{"formula": "gaseous AsMe2(NEtMe)", "xc": "PBE0-D3(BJ)", "shortest As-C bond in the coordination sphere of the central atom [Å]": 1.957, "d_max(As-C), center to ligand [Å]": 1.969, "As-N bond distance, center to ligand [Å]": 1.854, "IAO charge on the central As [e]": 0.68, "central-atom As charge from Bader charge analysis [e]": 1.11}
{"formula": "gaseous AsMe2(NHMe)", "xc": "PBE0-D3(BJ)", "shortest As-C bond in the coordination sphere of the central atom [Å]": 1.957, "d_max(As-C), center to ligand [Å]": 1.969, "As-N bond distance, center to ligand [Å]": 1.852, "IAO charge on the central As [e]": 0.69, "central-atom As charge from Bader charge analysis [e]": 1.11}
{"formula": "gaseous AsMe2Ph", "case": "name: dimethyl(phenyl)arsine", "xc": "ωB97X-D3(BJ)", "shortest As–C bond length (central atom to ligand) [Å]": 1.952, "center-to-ligand d_max(As–C) [Å]": 1.957, "smallest carbon–arsenic–carbon angle [°]": 97, "∠(C–As–C)_max [°]": 99}
{"formula": "gaseous AsMe2(OMe)", "xc": "PBE0-D3(BJ)", "shortest As-C bond in the coordination sphere of the central atom [Å]": 1.947, "d_max(As-C), center to ligand [Å]": 1.960, "As-O bond distance, center to ligand [Å]": 1.807, "IAO charge on the central As [e]": 0.80, "central-atom As charge from Bader charge analysis [e]": 1.20}